First-principles data

When the band of the skeletal bend at C bonded to three C and Ru (mixed with the C-C stretch of CH3 bonded to C; the highest in wavenumber of 4 such; one mode per cell) at the reacting site after the step O-H* + Ru(EtCp)(dmpd) → O-Ru(dmpd)* + EtCpH (dmpd = 2,4-dimethylpentadienyl) on OH-terminated α-cristobalite SiO2(101) with 4.9 single Si-OH groups per nm² (1.6 nm² cell) is calculated with DFT (PBEsol) (remark: such values missed their lab check in r2SCAN+rVV10; the product may have lower forms), the harmonic wavenumber is 851 cm-1.